Compound & System & Functional & Remark & Core-level Ir 4f7/2 binding energy (from the Fermi level, calibrated to one measured line) [eV] & Core-level Ir 4f7/2 binding-energy shift (relative to the substrate's own line) [eV] & Initial-state part of the Ir 4f7/2 shift (relative to the substrate's own line) [eV] & Final-state (screening) part of the Ir 4f7/2 shift (relative to the substrate's own line) [eV] \\
\hline
clean Ir(111) surface & surface Ir atom (bonded to 9 Ir, and to As of the adsorbate; 0.1 Å above the adsorbate-free surface's top heavy atom) beside intact adsorbed AsH3, at a coverage of 0.98/nm² & r2SCAN ΔSCF on r2SCAN+rVV10 geometries & its lab check passed, but had no case like this; at best metastable, as a reacted form is lower & 60.69 & -0.12 & -0.30 & 0.18 \\